{"compound": "Rh3Ir/Ru/Ir(111) slab strained by +2% and held at 50 °C", "method": "VASP (RPBE)", "d-band centre [eV]": -1.80, "lowest exchange energy with the second layer [eV]": 0.35, "CO adsorption energy [eV]": -1.70, "M-CO stretch of atop CO [cm⁻¹]": 494, "C-O stretch of atop CO [cm⁻¹]": 2023}
{"compound": "Pt3Ir/Ru/Ir(111) slab strained by +2% and held at 50 °C", "method": "VASP (RPBE)", "d-band centre [eV]": -2.50, "lowest exchange energy with the second layer [eV]": 0.23, "CO adsorption energy [eV]": -1.63, "M-CO stretch of atop CO [cm⁻¹]": 490, "C-O stretch of atop CO [cm⁻¹]": 2045}